Th3Pt4 (space group R-3), neutral Pt vacancy (site 3 of 3), 28-atom cell / HSE06 / DOS within ~0.4 eV of EF 0.526 states/eV per atom
CaNb2Ir2 (space group I4/mmm, no. 139), neutral Nb vacancy, 25-site supercell / r2SCAN / DOS within ~0.4 eV of EF 0.541 states/eV per atom
Ti4V9 (space group R-3m, no. 166) / GAM / DOS within ~0.4 eV of EF 1.776 states/eV per atom
ZrTaC2 (space group R-3m, no. 166), neutral interstitial B, 32-site supercell / HSE03 / DOS within ~0.4 eV of EF 0.236 states/eV per atom
Zr4SnSe5Te5 (space group P3m1, no. 156), P on the Se site (site 5 of 5), 1-in-20 replacement / TASK / DOS within ~0.4 eV of EF 0.151 states/eV per atom
L12-ordered Fe3Pt, Ni on the Pt site, 1-in-8 replacement / PBEsol / DOS within ~0.4 eV of EF 1.250 states/eV per atom / spin polarization near the Fermi level -26.21 % / total spin magnetic moment of the cell 64.97 Bohr magnetons / largest local spin magnetic moment μ_spin 2.626 Bohr magnetons
RuFeIr4 (space group Pmmm, no. 47), neutral Ru vacancy, 36-site supercell / HSE06 / DOS within ~0.4 eV of EF 0.711 states/eV per atom / spin polarization near the Fermi level -8.47 % / total spin magnetic moment of the cell 18.29 Bohr magnetons / largest local spin magnetic moment μ_spin 3.498 Bohr magnetons
Ba4SrB3N6 (space group Im-3m), Cs substituting for Ba, 1 in 8 / LDA / DOS within ~0.4 eV of EF 0.390 states/eV per atom
Ni5O8 (space group C2/m, no. 12), neutral O vacancy (site 1 of 3), 26-site supercell / PBEsol (remark: not the ground state; doubtful: the moment doesn't fit the electron count, so bands are partly filled on this k-mesh) / DOS within ~0.4 eV of EF 0.563 states/eV per atom / spin polarization near the Fermi level -2.34 % / total spin magnetic moment of the cell 3.829 Bohr magnetons / largest local spin magnetic moment μ_spin 1.204 Bohr magnetons
YCu2O4 (space group I41/a, no. 88), Zr on the Y site, 1-in-4 replacement / PBEsol+SOC / DOS within ~0.4 eV of EF 0.395 states/eV per atom / total spin magnetic moment of the cell 4.279 Bohr magnetons / largest local spin magnetic moment μ_spin 0.331 Bohr magnetons / largest orbital moment magnitude on any atom 0.015 Bohr magnetons
ScGe2 (space group Cmcm, no. 63), As on the Ge site (next to 2 Ge and 6 Sc), 1-in-36 replacement / vdW-DF3-opt1 (remark: doubtful) / DOS within ~0.4 eV of EF 0.393 states/eV per atom
Mo5Cr3N8 (space group Pmm2) / TM / DOS within ~0.4 eV of EF 0.562 states/eV per atom